First-principles data

We ran HSE06 hybrid DFT on Al5N2P2Sb in R3m, rhombohedral (remark: doubtful) and found that its density of states within about 0.2 eV of the Fermi level is 0.154 states/eV per atom.
We ran r2SCAN+rVV10 on Co2NiAl2 in R3m, rhombohedral and found that its density of states within about 0.2 eV of the Fermi level is 0.796 states/eV per atom, its spin polarisation near the Fermi level is -55.67 % and its largest spin moment on one atom is 1.544 μB.
We ran HSE12s on ZrPtNi4 in F-43m (at 2.5 GPa) and found that its density of states within about 0.2 eV of the Fermi level is 0.557 states/eV per atom.
When Sb3GaP4 in Pm, monoclinic is calculated with GGA-PBEsol, the density of states within about 0.2 eV of the Fermi level is 0.278 states/eV per atom.
We ran r2SCAN meta-GGA on MgYAuGa in F-43m (-1% uniaxial strain along [110]) (remark: doubtful) and found that its density of states within about 0.2 eV of the Fermi level is 0.316 states/eV per atom and its mean Fermi velocity is 8.846 10⁵ m/s.
We ran rSCAN on VS in P-6m2, hexagonal (lattice parameters set to NbS values) and found that its density of states within about 0.2 eV of the Fermi level is 0.994 states/eV per atom and its mean Fermi velocity is 2.815 10⁵ m/s.
When SrAl4 in I4/mmm, tetragonal is calculated with r2SCAN meta-GGA (remark: doubtful), the density of states within about 0.2 eV of the Fermi level is 0.383 states/eV per atom.
We ran r2SCAN+rVV10 on HfTiMnNi in P4mm, tetragonal and found that its density of states within about 0.2 eV of the Fermi level is 0.654 states/eV per atom and its mean Fermi velocity is 3.485 10⁵ m/s.